Computed values

According to RPBE, C occupying an interstitial site at an asymmetric Σ = 75 grain boundary (52.2°, boundary planes (3 -4 0) and (2 -11 10)) in CsCl-type NiAl (108 sites prescreened with a machine-learned potential, this one at rank 3 from the most stable, 0.81 solute atoms per square nanometre) (remark: not checked against measurements; may depend on the cell's size) has a segregation energy from its most stable site in bulk NiAl (negative if bound) of -1.59 eV.